First-principles data

Within PET-OMAD-S (machine-learned potential), Ga$_{3}$In$_{2}$Sb$_{5}$ (R3m, no. 160) is found to have an elastic constant C44 of 19.92 GPa.

Within PET-OMat-S (machine-learned potential), Mo$_{3}$Ag (Pm$\bar{3}$m, no. 221) is found to have a longitudinal speed of sound in a polycrystal of 5.513 km/s, a transverse speed of sound in a polycrystal of 2.831 km/s and an elastic Debye temperature of 375.4 K.

CdZnS2 (Ima2) (-1.5% biaxial strain in the (100) plane) was studied in r2SCAN+rVV10, where its hole mass (harmonic mean over directions) equals 0.425 m_e.

GeIn$_{2}$STe$_{3}$ (R3m, no. 160) was studied in DFT (LDA), where its bulk modulus equals 44 GPa.